{"formula": "substitutional F at the O site in amorphous InGaZnO4", "case": "at an O site originally bonded to Ga at 1.86 Å, Zn at 1.97 Å, In at 2.21 Å", "xc": "HSE06", "remark": "a learned potential made the glass; not checked against measurements; one site in one model; includes a lasting rearrangement of the glass", "Fermi level, counted upwards from the conduction band minimum, at which the ion takes two electrons and parts into a neutral O vacancy and a distant ion (charge +1) [eV]": 0.60}
{"formula": "Si2N2O", "sg": "Cmc21", "case": "Al on Si's site next to B on Si's site, charge +1, spin 3/2, about C1 symmetry, nucleus: N with 1 B at 1.59 Å, 1 Si at 1.78 Å and 1 Al at 1.89 Å, with the most spin", "xc": "r2SCAN on HSE06 geometries", "remark": "in a test radical the isotropic part was over 25% off the all-electron value", "a_iso(¹⁴N) [MHz]": 16.7, "axial part b of the ¹⁴N hyperfine interaction (A∥ = a_iso + 2b) [MHz]": 12.5}
{"formula": "alpha-silicon nitride", "sg": "P31c", "case": "cadmium atom occupying a silicon lattice site, on the 6c site with 4 N neighbours at a mean 1.73 Å", "xc": "HSE06", "remark": "this charge state isn't settled", "Cd displacement from the ideal lattice site, charge state 0 [angstrom]": 0.11}
{"formula": "bare Ru(0001)", "case": "band of the C-H stretch of CH2 bonded to C and three Ru (the higher in wavenumber of 2 such; one mode per cell) at the reacting site after the step ZnEt* → Zn* + Et* (earlier: ZnEt2 dissociates at its bond to Et), 1.0 nm² cell", "xc": "rev-vdW-DF2", "remark": "such values missed their lab check in r2SCAN+rVV10; the product may have lower forms", "wave number (harmonic) [1/cm]": 2347}
{"formula": "interstitial H in amorphous In-Ti-O with an In/Ti atomic ratio of 5/1", "case": "mean over sites", "xc": "HISS", "remark": "a learned potential made the glass; not checked against measurements; some of its traps are shallow in r2SCAN, and may ionise in a larger cell", "reaction energy ΔE for converting the hydride to OH beside two trapped electrons in the -1 charge state [eV]": -0.46}
{"formula": "amorphous In-Ga-Zn oxide (In:Ga:Zn = 2:1:1)", "case": "O atom (neighbours Ga at 1.88 Å (which has 3 O), In at 2.10 Å (5 O), In at 2.15 Å (5 O); 3.01 Å from the defect) at an O vacancy with one H 2.3 Å away (charge -1; as H on metal; the missing O was bonded to 1 In and 2 Ga; the metals nearest to the vacant site are Ga at 1.7 Å, In at 1.7 Å, Ga at 2.2 Å, Zn at 3.2 Å and In at 3.2 Å)", "xc": "HSE06 ΔSCF on r2SCAN geometries", "remark": "not checked against measurements; a learned potential made the glass; it may ionize in a larger cell; metals trap two of the electrons, and in HSE06 such forms are almost never as stable as charge +1; without the cell's charged background, about 0.2 eV higher per unit of positive charge", "O 1s core-level binding energy shift relative to the O average in the defect-free film [eV]": -0.25}
{"formula": "B4 zinc oxide", "case": "aluminum atom occupying a zinc lattice site complexed with a copper atom occupying a zinc lattice site, charge +1, spin 1/2, about Cs symmetry, nucleus: O with 1 Al at 1.77 Å, 2 Zn at 2.01 to 2.02 Å and 1 Cu at 2.18 Å, 2.18 Å from the atom with the most spin", "xc": "HSE06", "principal component of A(¹⁷O) with the smallest absolute value [MHz]": 1.68, "principal component of A(¹⁷O) with the second-largest magnitude [MHz]": 2.28, "largest-magnitude principal value of the ¹⁷O hyperfine tensor [MHz]": -2.46, "core-polarization contribution to the ¹⁷O isotropic hyperfine coupling constant [MHz]": 0.69}
{"formula": "Al", "sg": "Fm-3m", "case": "randomly placed Ag atoms on Al sites, 5.8 per 100 lattice sites", "xc": "PBEsol", "DOS at EF [states/(eV atom)]": 0.38}
{"formula": "the reaction RhCl(CO)2* + H* → Rh(CO)2* + HCl* on Si-terminated MnP-type RhSi(011) (axes b < a < c) precovered with 12.6 H per nm²", "case": "1.58 nm² cell", "xc": "r2SCAN+rVV10//rev-vdW-DF2", "remark": "the same calculation in rev-vdW-DF2 missed its lab check on clean surfaces' barriers; the layer rearranges into a higher form than its reference, and a lower one may exist; it may split as it lands", "Ea relative to separately adsorbed reactants [eV]": 1.53}
{"formula": "amorphous 1:1:2 indium-gallium-zinc oxide", "case": "O atom (bonded to 1 In, 1 Ga and 2 Zn; to 1 Ga and 2 Zn without the defect; 3.65 Å from the defect) at an O vacancy (charge +2; the missing O was bonded to 2 In and 2 Zn; nearest metals Zn at 1.8 Å, In at 2.3 Å, In at 2.3 Å, Zn at 2.8 Å and Ga at 3.3 Å)", "xc": "r²SCAN", "remark": "not checked against measurements; a learned potential made the glass; without the cell's charged background, about 0.2 eV higher per unit of positive charge; with the core hole its sign may differ", "initial-state contribution to the O 1s binding energy shift from the average over O atoms in the defect-free film [eV]": 0.49, "initial-state O 1s core-level binding energy shift relative to the same atom in the defect-free structure [eV]": 0.89}
{"formula": "hexagonal La2O3", "sg": "P-3m1", "case": "Ni on La's site, charge -2, spin 1/2, about C1 symmetry, nucleus: O with 1 Ni at 2.10 Å and 5 La at 2.58 to 2.84 Å, 2.1 Å from the atom with the most spin", "xc": "r2SCAN on HSE06 geometries", "¹⁷O quadrupolar coupling constant CQ [MHz]": -2.03, "Voronoi atomic spin population ρ [electrons]": 0.058}
{"formula": "one gallium atom adsorbed on a 1T-phase PtSe2 monolayer", "xc": "HSE06//r2SCAN+rVV10", "remark": "the same calculation in r2SCAN+rVV10 missed its lab check on barriers; the program warned about an electronic state; may depend on the cell and k-mesh", "Ea for hopping along the fast-diffusion direction [eV]": 0.156}
{"formula": "monoclinic hafnium oxide", "case": "titanium atom occupying a hafnium lattice site complexed with an oxygen vacancy, on the O site with 3 Hf neighbours at a mean 2.08 Å, net spin 0 μB at charge +2 and 1 μB at charge +1", "xc": "HSE06", "remark": "the host also self-traps holes; such values missed their lab check", "FWHM at 0 K of the luminescence from hole capture by a centre of charge +1 [eV]": 0.56}
{"formula": "zinc-blende InP", "sg": "F-43m", "case": "C on P's site next to Si on In's site, charge 0", "xc": "r²SCAN", "⟨q_Bader⟩ over 3 In atoms at 2.8 Å from the defect centre [e]": 0.90, "⟨q_Bader⟩ over 3 P atoms at 2.9 Å from the defect centre [e]": -1.01, "⟨q_Bader⟩ over 4 In atoms at 4.3 Å from the defect centre [e]": 0.82, "⟨q_Bader⟩ over 4 P atoms at 4.3 Å from the defect centre [e]": -0.83, "⟨q_Bader⟩ over 3 In atoms at 5.1 Å from the defect centre [e]": 0.83, "⟨q_Bader⟩ over 2 In atoms at 6.0 Å from the defect centre [e]": 0.82}
{"formula": "gaseous WF5(NEt2)", "case": "name: (diethylamido)pentafluorotungsten", "xc": "G0W0@ωB97X-D3(BJ)//ωB97X-D3(BJ)", "remark": "not checked against measurements", "EB of occupied level 25 (numbered from the HOMO, degenerate levels grouped) [eV]": 25.3, "EB of occupied level 26 (numbered from the HOMO, degenerate levels grouped) [eV]": 28.9, "EB of occupied level 27 (numbered from the HOMO, degenerate levels grouped) [eV]": 35.8, "EB of occupied level 28 (numbered from the HOMO, degenerate levels grouped) [eV]": 36.8}
{"formula": "gaseous AsH2(OEt)", "case": "name: ethoxyarsine", "xc": "binary-encounter-Bethe (BEB) theory on G0W0 levels//ωB97X-D3(BJ)", "remark": "not checked against measurements", "σ_ion (total, electron impact, 12 eV) [Å²]": 0.439, "σ_ion (total, electron impact, 15 eV) [Å²]": 1.75, "σ_ion (total, electron impact, 20 eV) [Å²]": 4.49, "σ_ion (total, electron impact, 30 eV) [Å²]": 8.50, "σ_ion (total, electron impact, 50 eV) [Å²]": 11.6, "σ_ion (total, electron impact, 70 eV) [Å²]": 12.3}
{"formula": "amorphous 2:3:1 indium-gallium-zinc oxide", "case": "O atom (bonded to 2 In, 1 Ga and 1 Zn at 1.85 to 2.26 Å), defect-free, quenched sample 5", "xc": "HSE06 on r2SCAN geometries", "remark": "such values missed their lab check; a learned potential made the glass", "¹⁷O C_Q [MHz]": 3.63}
{"formula": "gaseous Se(NEt2)(OH)", "case": "name: (diethylamido)(hydroxo)selenium", "xc": "G0W0@ωB97X-D3(BJ)//ωB97X-D3(BJ)", "EB of occupied level 13 (numbered from the HOMO, degenerate levels grouped) [eV]": 16.7, "EB of occupied level 14 (numbered from the HOMO, degenerate levels grouped) [eV]": 18.9}
{"formula": "N on O's site near the interface of amorphous Al2O3 on amorphous InGaZnO4", "case": "6.5 Å into the amorphous InGaZnO4 from interface 1", "xc": "TASK", "remark": "one site in one model; a metastable level in HSE06; the glass itself may hold the carrier; includes a wider rearrangement of the stack; an unsure charge correction; its depth differs with its charge; the same calculation in HSE06 missed its lab check", "+5/+4 CTL referenced to the VBM of amorphous InGaZnO4 [eV]": 2.08}
{"formula": "alpha-alumina", "case": "yttrium atom occupying an aluminum lattice site complexed with an yttrium atom occupying an aluminum lattice site, charge +1, spin 1/2, about C1 symmetry, nucleus: Y with 8 O at 2.07 to 3.00 Å, part of the defect, 4.12 Å from the atom with the most spin", "xc": "HSE06", "remark": "the isotropic part lacks core polarization", "smallest-magnitude principal value of the ⁸⁹Y hyperfine tensor [MHz]": -7.12, "intermediate-magnitude principal value of the ⁸⁹Y hyperfine tensor [MHz]": -7.21, "yttrium-89 principal hyperfine coupling of greatest magnitude [MHz]": -20.2}
{"formula": "BN (boron nitride)", "sg": "F-43m", "case": "sulfur hopping between interstitial positions, path: the lowest for long-range travel, charge 0", "xc": "PBEsol", "remark": "not checked against measurements", "lowest principal value of the migration dipole tensor, P_saddle − ⟨P_ground⟩ with the ground state averaged over its orientations (positive when it dilates the lattice) [eV]": -24.0, "second-largest eigenvalue of the migration dipole tensor P_sad − ⟨Pgs⟩, ground state averaged over its orientations, positive sign for dilation [eV]": -2.3, "ΔP_max, largest principal elastic dipole of the transition state after subtracting the orientation-averaged ground-state dipole (positive for dilatation of the crystal) [eV]": 21.7}
{"formula": "atomic O on Si-terminated tetragonal WSi2(112) with 9.6 O per nm² preadsorbed", "case": "1.24 nm² cell", "xc": "r2SCAN+rVV10//rev-vdW-DF2", "remark": "the same calculation in rev-vdW-DF2 missed its lab check on clean surfaces; the surface itself rearranges; the layer rearranges into a lower form than its reference; the layer has a lower arrangement that the search missed; the search may have missed a lower arrangement of the layer; may include a further rebuilding of the surface", "ΔE_form (ref. H2O(g) and H2(g)) [eV]": -1.68}
{"formula": "bare AlN(10-10)", "case": "neutral B atom on Al's site, 1.23 nm² cell", "xc": "r2SCAN+rVV10", "remark": "this method missed its lab check", "segregation energy, 6th atomic layer → first (top) atomic layer (negative = favourable) [eV]": -2.25, "E_seg(6→2), negative = favourable [eV]": -0.51, "segregation energy from the sixth atomic layer to the third atomic layer, negative if favourable [eV]": -0.11, "layer-6-to-layer-4 segregation energy, negative values favour segregation [eV]": -0.11}
{"formula": "amorphous In-Zn oxide (In:Zn = 1:1)", "case": "In atom (bonded to 6 O at 2.08 to 2.47 Å), defect-free, quenched sample 5", "xc": "HSE06 on r2SCAN geometries", "remark": "such values missed their lab check, which had only other elements; a learned potential made the glass", "¹¹⁵In quadrupolar coupling constant C_Q [MHz]": 244}
{"formula": "amorphous 3:2:1 indium-gallium-zinc oxide", "case": "O atom (bonded to 1 In, 1 Ga and 2 Zn; 3.32 Å from the defect) at interstitial H (charge -1; as H on metal; nearest metals In at 1.8 Å, Ga at 2.5 Å, Zn at 2.7 Å, In at 3.0 Å and Ga at 3.1 Å)", "xc": "r²SCAN", "remark": "such values missed their lab check; a learned potential made the glass; usually not the lowest form at this charge", "¹⁷O C_Q [MHz]": 2.94, "electric-field-gradient (EFG) asymmetry η": 0.69}
{"formula": "excess Pt atom in non-crystalline Si3N4", "case": "charge +1, Fermi level at mid-gap, mean over cells' lowest sites", "xc": "r²SCAN", "remark": "not checked against measurements; a learned potential made the glass; the guest binds to a flaw of the glass in some cells", "solution energy referenced to bulk Pt [eV]": 2.56, "insertion energy relative to an isolated Pt atom [eV]": -3.11}
{"formula": "Ru_Sc substitutional defect at the Σ3 (112)[1-10] symmetric tilt GB in Al3Sc (L1_2)", "case": "one solute atom per 1.64 nm²", "xc": "PBEsol", "remark": "not checked against measurements; the cut leaves faces that lie above the crystal's plain ones", "change in Griffith work of interfacial separation per solute atom (Rice-Wang, negative if embrittling), solute at the energetically preferred site on either fracture surface [eV]": -0.59}
{"formula": "layered hexagonal ZnO co-doped with 25 cat% Li and 25 cat% In, held flat", "case": "stress-free, one quasi-random Zn24Li12In12O48 cell", "xc": "HSE06 on r2SCAN+rVV10 geometries", "remark": "this method missed its lab check", "computed energy band gap (counting any defect levels) [eV]": 1.78}
{"formula": "HfZrO4 (HZO)", "sg": "Pc", "case": "aluminum atom occupying a zirconium lattice site complexed with an yttrium atom occupying a zirconium lattice site, polar orthorhombic phase, Hf and Zr in alternate (001) planes, charge -1, spin 1/2, about C1 symmetry, nucleus: Zr with 7 O at 2.06 to 2.25 Å, 3.6 Å from the atom with the most spin", "xc": "DD-PBE0 on HSE06 geometries", "remark": "this charge is never the stable one; the isotropic part is numerically unsure by about 3 MHz; the isotropic part lacks core polarization", "⁹¹Zr isotropic hyperfine coupling constant [MHz]": 4.90}
{"formula": "carbon interstitial near the heterointerface of an amorphous Al2O3 film on amorphous InGaZn4O7", "case": "1.3 Å into the amorphous Al2O3 from interface 2, bonded to 2 O + 1 Zn at charge +2, bonded to 1 Al + 1 In + 2 O at charge 0", "xc": "TASK", "remark": "one site in one model; includes a wider rearrangement of the stack; not converged with the cell's size; its depth differs with its charge; the same calculation in HSE06 missed its lab check", "effective electron correlation energy, U_eff, of the defect in charge state +1 [eV]": -0.64}
{"formula": "gaseous CuCp(C2Me2)", "case": "name: (2-butyne)(cyclopentadienyl)copper", "xc": "binary-encounter-Bethe (BEB) theory on G0W0 levels//ωB97X-D3(BJ)", "remark": "not checked against measurements", "ionization rate constant Kiz for Maxwellian electrons at Te = 2 eV [m³/s]": 1.3e-15, "ionization rate constant Kiz for Maxwellian electrons at Te = 3 eV [m³/s]": 7.3e-15, "ionization rate constant Kiz for Maxwellian electrons at Te = 5 eV [m³/s]": 3.9e-14, "ionization rate constant Kiz for Maxwellian electrons at Te = 10 eV [m³/s]": 1.8e-13}
{"formula": "(Ti, Li)-codoped rock-salt MgO (1 Ti and 2 Li replacing Mg, 16 formula units)", "case": "lowest arrangement found, stress-free, space group I4/mmm, pseudocubic axes a ≤ b ≤ c, single domain at 0 K and fixed strain", "xc": "LDA", "remark": "the same calculation in r2SCAN+rVV10 missed its lab check; r2SCAN+rVV10 misses the rise in permittivity seen in real (Be,Mg)O films", "Tr(ε_static)/3": 12.7, "static dielectric constant along a": 12.5, "static dielectric tensor component εbb": 12.8, "static relative permittivity along the c axis": 12.8}